Calculated properties

At the r²SCAN level, a neutral Cd vacancy (site 1 of 2) in Cd3ZnS2Se2 in Cmm2 (32-atom cell) shows a calculated largest eigenvalue gap in the neighborhood of the Fermi level of 1.504 eV and a calculated energy gap between occupied and unoccupied states of 0.000 eV. At the HSE06 level, Te<sub>Se</sub>[0] (next to 5 Pb and 1 Sn) in orthorhombic Pb<sub>3</sub>SnSe<sub>3</sub>Te in #38 (32-atom cell) (remark: doubtful: the cells may differ in a second way, such as a distortion that only some of them made, so their differences needn't come from the stated change) shows a calculated largest eigenvalue gap in the neighborhood of the Fermi level of 0.243 eV and a calculated energy gap between occupied and unoccupied states of 0.243 eV. At the r²SCANh level, TlSe-type InGaTe<sub>2</sub> shows a calculated largest eigenvalue gap in the neighborhood of the Fermi level of 0.443 eV and a calculated energy gap between occupied and unoccupied states of 0.443 eV. At the HSE03 level, rhombohedral KNa<sub>2</sub>AcI<sub>6</sub> in #146 shows a calculated largest eigenvalue gap in the neighborhood of the Fermi level of 4.755 eV and a calculated energy gap between occupied and unoccupied states of 4.755 eV.